Computed values

Compound; Symmetry; System; Theory; Density of states N(E) averaged over approximately EF ± 0.2 eV [states/eV per atom]; Near-EF spin polarization [%]; Highest spin moment of any atom [Bohr magnetons]
Pd₃Mn₇; No. 12; on the lattice of Pd3Ni7; DFT-HSE06; 0.282; -27.95; 3.940